First-principles data

Q: What does LAK give for Si at Ti's lattice site in an m-HfO₂(010) stack between TiN(001) electrodes (electrode termination layer at interface 1, bonded to 5 N and 1 O atoms, sheet density 9.4×10¹³/cm²) (remark: one site in one model; only its sign was checked against measurements)?
A: The Δφbn (positive if EWF rises) is -0.09 eV.

Task: estimate the r²SCAN result for interstitial B in a stack of orthorhombic Hf0.5Zr0.5O2 between TiN(111) electrodes with 5.6 more O per nm² (d = 1.6 Å from the electrode's outermost plane, interface 1, 6.3×10¹³ cm^-2) (remark: one site in one model; the defect moves or rebonds away from this site; another form of the defect shifts it differently; the oxide holds a little charge at the Fermi level; only its sign was checked against measurements).
Answer: Δφbn (positive if EWF rises) 0.13 eV

Q: What does r²SCAN give for an N vacancy in a stack of amorphous ZrO2 between TiN(001) electrodes (4.2 Å inside the electrode from interface 1, at a site bonded to 6 Ti, 8.6×10¹³ per cm²) (remark: one site in one model; the oxide holds a little charge at the Fermi level; only its sign was checked against measurements)?
A: The Δφbn (positive if EWF rises) is -0.02 eV.